Compound & Symmetry & Case & Theory & Lowest ω_opt(Γ) (< 0 if imaginary) [cm⁻¹] \\
\hline
Zn2Cu2MgO5 & R3m & - & MACE-MPA-0 (machine-learned potential) & 45.10 \\
wurtzite MgO & P6_3mc & -1.6% uniaxial strain along [1-100] & rigid-ion Morse (force field) & 150.7 \\